First-principles data

* orthorhombic PdYMg in #62, (001) face, 17.1 Å film: r2SCAN meta-GGA surface energy 1.22 J/m2